First-principles data

According to SevenNet-0 (machine-learned potential), ruthenium aluminum gallium boride (Ru6Al2GaB6) (C2/m) (remark: doubtful: it relaxed to a cell whose proportions differ from the given one's by over 8%) has a lowest q = 0 optical phonon frequency ν_opt (minus sign if imaginary) of -48.92 1/cm.
At the PET-OMat-S (machine-learned potential) level, the Ca-Au-Ag-Sn compound Ca2Au4AgSn3 (P-4m2) shows a lowest q = 0 optical phonon frequency ν_opt (minus sign if imaginary) of -27.39 1/cm.
According to PET-OMat-S (machine-learned potential), the V-Fe-Co-Au compound VFeCoAu (Pmmm) has a lowest q = 0 optical phonon frequency ν_opt (minus sign if imaginary) of 81.21 1/cm.
According to PET-OMAD-S (machine-learned potential), the Au-In-Sn-Bi compound Au3InSnBi (R3) has a lowest q = 0 optical phonon frequency ν_opt (minus sign if imaginary) of 31.94 1/cm.
According to PET-OMAD-S (machine-learned potential), zirconium titanium carbide (Zr2TiC2) (P4/mbm) has a lowest q = 0 optical phonon frequency ν_opt (minus sign if imaginary) of 134.6 1/cm.
At the MACE-MPA-0 (machine-learned potential) level, Co3CuAl2 (P3m1) shows a lowest q = 0 optical phonon frequency ν_opt (minus sign if imaginary) of 67.68 1/cm.
At the GGA-PBEsol level, the Cr-Fe-Ni compound CrFe2Ni9 (P4/mmm) shows a lowest q = 0 optical phonon frequency ν_opt (minus sign if imaginary) of 120.5 1/cm.
At the PET-OMat-S (machine-learned potential) level, the W-Pt-Ag compound WPt4Ag3 (I4/mmm) shows a lowest q = 0 optical phonon frequency ν_opt (minus sign if imaginary) of 74.86 1/cm.
According to EAM (force field), the Ta-Ag-Al compound TaAg2Al5 (I4/mmm) has a lowest q = 0 optical phonon frequency ν_opt (minus sign if imaginary) of 62.77 1/cm.
At the GGA-PBEsol level, Ni2AuAl (P4/mmm) shows a lowest q = 0 optical phonon frequency ν_opt (minus sign if imaginary) of 134.8 1/cm.
At the SevenNet-0 (machine-learned potential) level, LaCuO2 (P63/mmc) shows a lowest q = 0 optical phonon frequency ν_opt (minus sign if imaginary) of 33.00 1/cm.
According to SevenNet-l3i5 (machine-learned potential), Ti2PtNiCu2Al2 (P-4m2) has a lowest q = 0 optical phonon frequency ν_opt (minus sign if imaginary) of 61.06 1/cm.
According to PET-MAD-S 1.6 (machine-learned potential), Y4AsP2Se (P2/m) has a lowest q = 0 optical phonon frequency ν_opt (minus sign if imaginary) of 91.19 1/cm.
According to r²SCAN, cesium silver cobalt chloride (Cs2AgCoCl6) (P-3m1) has a lowest q = 0 optical phonon frequency ν_opt (minus sign if imaginary) of 40.44 1/cm.
At the GGA-PBEsol level, the Zr-Os-Co-Ga compound ZrOsCoGa (F-43m) shows a lowest q = 0 optical phonon frequency ν_opt (minus sign if imaginary) of 180.2 1/cm.
At the HSE level, the Ta-W-Co compound Ta5WCo4 (P4/mmm) shows a lowest q = 0 optical phonon frequency ν_opt (minus sign if imaginary) of 36.02 1/cm.